compound; space group; case; method; result
manganese iridium cobalt germanide MnIrCoGe; No. 216; pressurized to 12 GPa; PBEsol+SOC; "density of states within about 0.2 eV of the Fermi level 0.294 states/eV per atom; largest spin moment on one atom 3.233 μB; largest orbital moment on one atom, in size 0.056 μB"
SO3; No. 14; +2.25% equibiaxial strain in (001); HSE06+D3(BJ); calculated band gap 7.68 eV